A surface O atom (bonded to H and Si, and to B of the adsorbate; 0.3 Å below the adsorbate-free surface's top heavy atom) beside intact adsorbed BCl3 on dried amorphous SiO2 surface with strained, exposed Si and a free OH density of 1.4 nm⁻² (coverage 0.69 per nm²) was studied in r2SCAN+rVV10 (remark: one small patch, and a learned potential made the glass; the surface is metastable, as it has a lower form; at best metastable, as a reacted form is lower), where its bonded O–H distance equals 0.97 Å, its bonded O–Si distance equals 1.70 Å and its surface–adsorbate O–B bond length equals 1.63 Å.